rev-vdW-DF2 gives Cl absorbed interstitially just under the (110) surface of W (1.8 Cl nm⁻², minimum-energy site for 2.15 Å ≤ depth ≤ 4.3 Å) (remark: metastable, as a structure with a displaced host atom lies over 1 eV lower) a vibrational frequency of Cl in the fixed host (lowest of three modes) of 271 cm⁻¹, a vibrational frequency of Cl in the fixed host (middle of three modes) of 460 cm⁻¹ and a vibrational frequency of Cl in the fixed host (highest of three modes) of 507 cm⁻¹. rev-vdW-DF2 predicts that Cl absorbed interstitially just under the (110) surface of Rh (1.6 Cl nm⁻², minimum-energy site for 2.15 Å ≤ depth ≤ 4.3 Å) (remark: metastable, as a structure with a displaced host atom lies over 1 eV lower) has a vibrational frequency of Cl in the fixed host (lowest of three modes) of 374 cm⁻¹, a vibrational frequency of Cl in the fixed host (middle of three modes) of 409 cm⁻¹ and a vibrational frequency of Cl in the fixed host (highest of three modes) of 416 cm⁻¹. DFT (r2SCAN) predicts that an extra Cl atom in amorphous TiN (in one cell, at the highest saddle of the easiest endless path, with nearby atoms Ti 2.34, Ti 2.39, Ti 2.44, N 2.55, N 2.60, Ti 2.62, N 2.68, Ti 2.97 Å away) (remark: a learned potential made the glass; no mode is imaginary here, as the unstable one also moves the host) has a vibrational frequency of Cl in the fixed host (lowest of three modes) of 268 cm⁻¹, a vibrational frequency of Cl in the fixed host (middle of three modes) of 303 cm⁻¹ and a vibrational frequency of Cl in the fixed host (highest of three modes) of 343 cm⁻¹.